{"compound": "cubic HfCu4Zn intermetallic", "space_group": "F-43m", "method": "vdW-DF2", "density of states N(E) averaged over approximately EF ± 0.4 eV [states/eV per atom]": 0.344}